DFT results

crystal & theory & log10 of the forward rate coefficient in s⁻¹ per surface site at 200 °C, for unit coverages of the reactants & log10 of the forward rate coefficient in s⁻¹ per surface site at 300 °C, for unit coverages of the reactants & log10 of the forward rate coefficient in s⁻¹ per surface site at 400 °C, for unit coverages of the reactants & log₁₀(k_−1/s⁻¹), reverse step, per site with θ = 1 for each reacting adsorbate, T = 300 °C \\
\hline
the reaction CH3C(C)CC(CH)CH2* + O* → CH2C(C)CC(CH)CH2* + OH* on Ru(10-15) & harmonic transition-state theory on RPBE//rev-vdW-DF2 & -1.9 & 0.6 & 2.3 & 3.1 \\